DFT results

compound & functional & remark & thermochemical threshold energy at 0 K [eV] \\
\hline
the gas-phase ion-pair formation e⁻ + SeF2 → SeF⁺ + F⁻ + e⁻ & B2GP-PLYP-D3(BJ)//ωB97X-D3(BJ) & not checked against measurements & 9.86 \\
dissociative electron capture by gaseous SiF(NH2)2 to give Si(NH2)2 + F⁻ & r2SCAN-D4//ωB97X-D3(BJ) & not checked against measurements & 1.50 \\